First-principles data

ωB97M-V//ωB97X-D3(BJ) predicts that the gas-phase ion-pair formation e⁻ + (CF3)2C=CH2 → CF3CCH2⁻ + CF3⁺ + e⁻ (parent molecule: hexafluoroisobutene) (remark: not checked against measurements) has a thermochemical threshold energy at 0 K of 11.56 eV.
CCSD(T)//ωB97X-D3(BJ) predicts that the dissociative attachment process e + CHFBrI → Br⁻ + CHFI in the gas phase (remark: not checked against measurements) has a thermochemical threshold energy at 0 K of -0.54 eV.
B2GP-PLYP-D3(BJ)//ωB97X-D3(BJ) gives the gas-phase dissociative ionization e⁻ + AgMe → Ag + CH3⁺ + 2 e⁻ (remark: not checked against measurements) a thermochemical threshold energy at 0 K of 11.56 eV.
ωB97M-V//ωB97X-D3(BJ) predicts that the gas-phase dissociative electron attachment e⁻ + Mo(CO)5(CNMe) → Mo(CO)5⁻ + CNMe (CNMe: methyl isocyanide) (remark: not checked against measurements) has a thermochemical threshold energy at 0 K of -0.01 eV.